compound & symmetry & case & theory & remark & result \\
\hline
hydroxyl-terminated α-Al$_2$O$_3$(0001) at a bridging OH coverage of 15.3 nm⁻² & - & C atom (in C4H10AlO4; bonded to 2 O and 2 C) of the adsorbed product of the step O-AlMe(OiPr)* + O3 → O-AlMe(OCMe2-OOOH)* (earlier: AlMe2(OiPr) monomer binds at O-H and loses Me as CH4), coverage 0.73 per nm² & r2SCAN ΔSCF on r2SCAN+rVV10 geometries & its lab check passed, but had no case like this; the product may have lower forms & core-level C 1s binding energy (from the vacuum level of the adsorbate-free surface, calibrated to one measured line) 291.91 eV \\
ordered In$_{0.25}$Al$_{0.75}$As & P$\bar{4}$3m & N interstitial defect (N$_{\mathrm{i}}$), an ordered alloy & DFT-HSE06 & a lower state may be missing; this method missed its lab check on levels & zero phonon line (electron capture at charge 0) 1.16 eV; relaxation energy (electron capture at charge 0) 0.49 eV; mean phonon energy (electron capture at charge 0) 38 meV; lower bound on the Huang Rhys factor (electron capture at charge 0) 13.1; classical barrier to nonradiative capture (electron capture at charge 0) 0.22 eV; emission peak if radiative (electron capture at charge 0) 0.66 eV \\
SiO$_2$(0001) (α-quartz) with 9.7 geminal silanols/nm², post-modified with 4.2 HCl/nm² & - & recoil ejection of H2O from the surface, kick along the outward normal to the group H2O as a whole, which has 1 O-Si bond to the surface and whose O lies 3.30 Å below the highest atom, 1.44 nm² cell at 0 K, one trajectory after a recoil of 7.016 eV & r2SCAN molecular dynamics & may be off, as the trajectory didn't conserve energy well & rise of the H2O (at 6.47 fs) 0.53 Å; rise of the H2O (at 14.95 fs) 1.03 Å; rise of the H2O (at 33.98 fs) 1.50 Å; rise of the H2O (at 121.77 fs) 2.01 Å; rise of the H2O (at 147.99 fs) 2.51 Å; rise of the H2O (at 173.53 fs) 3.01 Å \\
amorphous phase of TiSi$_2$O$_6$ & - & reaction Ti-O + NH3 → Ti-NH2 + H-O of one molecule with one Ti-O bond, at one 1.79 Å bond picked as typical, with the attacked Ti bonded to 5 O, and the leaving O to 2 Ti at an angle of 120° to the bond & r2SCAN+rVV10 & this method missed its lab check on reaction energies; a learned potential made the glass; other bonds change too; the search is unsure in glasses with a metal; the attacked bond doesn't fully break & free energy of reaction (each gas at 1 bar, 25 °C) 0.95 eV; free energy of reaction (each gas at 1 bar, 400 °C) 1.59 eV; free energy of reaction (each gas at 1 bar, 900 °C) 2.39 eV \\
a-C:H with a hydrogen content of 36 at.% (simulation cell C$_{96}$H$_{54}$) & - & reaction C=C + HCl → C(Cl)-CH of one molecule with one C=C bond, at one 1.32 Å bond picked as typical, with the attacked C bonded to 3 C, and the double bond's other C to 3 C at angles of 116° and 126° to the bond & r2SCAN+rVV10 & this method missed its lab check on reaction energies; the glass is a bond-switching model & free energy of reaction (each gas at 1 bar, 25 °C) 2.26 eV; free energy of reaction (each gas at 1 bar, 400 °C) 2.90 eV; free energy of reaction (each gas at 1 bar, 900 °C) 3.73 eV \\
aqueous Zr(OH)$_3$-OZr(OH)$_3$ + HF$_2$⁻ reaction (Zr–O cleavage, ZrO$_2$ cluster model) & - & 6 further explicit waters, etchant at 1 mol/L, a path on which the metal first binds the new group & ωB97M-V/SMD//B3LYP-D4 & this method missed its lab check; includes the metal's uptake of water; the metal may hold too few waters; forms with a further bridge, which can be much lower, were left out & electronic energy of the product complex relative to the separated reactants -217.2 kJ/mol \\
P2O5-SiO2 glass with an atomic ratio Si:P of 8:1 (model composition Si$_{32}$P$_4$O$_{74}$) & - & reaction Si-O + H2S → Si-SH + H-O of one molecule with one Si-O bond, mean over 3 typical bonds & rev-vdW-DF2 on r2SCAN+rVV10 geometries & barely checked against measurements; the glass is a bond-switching model; probably about 0.2 eV too low, to judge by coupled cluster on molecules & transition-state energy (relative to the free gas and the empty glass) 2.19 eV; activation barrier (from the molecule's lowest state beside the bond) 1.77 eV \\
In-Ga-Zn oxide (amorphous, 3:2:1 metal atomic ratio) & - & O atom (bonded to 2 In, 1 Ga and 1 Zn; 3.94 Å from the defect) at an O vacancy holding one H (charge -1; as H on metal; the missing O was bonded to 2 In, 1 Ga and 1 Zn; nearest metals Ga at 1.9 Å, Zn at 2.1 Å, In at 2.2 Å, In at 2.4 Å and In at 3.6 Å) & DFT-r2SCAN & not checked against measurements; a learned potential made the glass; it may ionize in a larger cell; metals trap two of the electrons, and in HSE06 such forms are almost never as stable as charge +1; without the cell's charged background, about 0.2 eV higher per unit of positive charge; with the core hole its sign may differ & initial-state O 1s binding-energy shift (relative to its element's mean in the defect-free film) 0.21 eV; initial-state O 1s binding-energy shift (relative to the same atom without the defect) -0.01 eV \\
amorphous indium-gallium oxide (1:2 In:Ga) & - & In atom (neighbours O at 2.08, 2.12, 2.12, 2.17 and 2.33 Å; nearest metal In at 3.18 Å; 2.23 Å from the defect) at an O vacancy with one H 3.7 Å away (charge 0; as H on metal; the missing O was bonded to 3 Ga; the metals nearest to the vacant site are Ga at 1.7 Å, In at 2.2 Å, In at 2.3 Å, In at 3.0 Å and Ga at 3.4 Å) & DFT-r2SCAN & a learned potential made the glass; this form is never the stable one in HSE06 & net s spin on the atom (in its PAW sphere) 0.012 electrons; net p spin on the atom (in its PAW sphere) 0.012 electrons; net d spin on the atom (in its PAW sphere) 0.008 electrons \\
antipolar orthorhombic (Pbca) Hf0.5Zr0.5O2 & - & clamped to the polar phase's (011) plane at +2% biaxial strain, in its own lowest orientation, one quasi-random Hf16Zr16O64 cell & DFT-r2SCAN & not checked against measurements & energy relative to the polar Pca21 film 1.7 meV per formula unit \\
Ga$_2$O$_3$ (amorphous) & - & O atom (bonded to 3 Ga at 1.84 to 1.95 Å), defect-free, quenched sample 6 & DFT-r2SCAN & such values missed their lab check; a learned potential made the glass & quadrupole coupling C_Q of ¹⁷O 4.90 MHz; field-gradient asymmetry η 0.48 \\
Al(N(CH$_3$)$_2$)3Cl(ad) → Al(N(CH$_3$)$_2$)3(ad) + Cl(ad) on Ni$_2$Al$_3$(10$\bar{1}$1) (Al-terminated) & - & - & optB88-vdW//rev-vdW-DF2 & the same calculation in rev-vdW-DF2 missed its lab check & activation barrier from the adsorbed reactant 0.87 eV \\